First-principles data

At the DD-PBE0 on HSE06 geometries level, Si on Al's site next to a vacancy of Al in alpha-Al2O3 [R-3c] (charge -1, spin 1/2, about C1 symmetry, nucleus: Al with 6 O at 1.86 to 1.94 Å, 1.89 Å from the atom with the most spin) shows a quadrupole coupling eQVzz/h of ²⁷Al of -3.84 MHz and a net spin on the atom (in its Voronoi cell) of -0.005 electrons.
At the DD-PBE0 on HSE06 geometries level, Ge on N's site in wurtzite AlN [P63mc] (charge +2, spin 3/2, about C3v symmetry, nucleus: Al with 4 N at 1.85 to 1.94 Å and 1 Al at 2.61 Å, 4.63 Å from the atom with the most spin, mean of 3 alike) (remark: the sign means little, as η is near 1) shows a quadrupole coupling eQVzz/h of ²⁷Al of -7.88 MHz.